| crystal | space group | case | functional | hydrostatic tensile stress (at 0.8% mean linear strain) [GPa] | hydrostatic tensile stress (at 2% mean linear strain) [GPa] | hydrostatic tensile stress (at 4% mean linear strain) [GPa] | hydrostatic tensile stress (at 6% mean linear strain) [GPa] | hydrostatic tensile stress (at 8% mean linear strain) [GPa] | hydrostatic tensile stress (at 10% mean linear strain) [GPa] |
|---|---|---|---|---|---|---|---|---|---|
| tantalum trialuminide | I4/mmm | D0₂₂ lattice under isotropic (hydrostatic) tension | r2SCAN meta-GGA | 3.28 | 7.58 | 13.3 | 17.6 | 20.6 | 22.7 |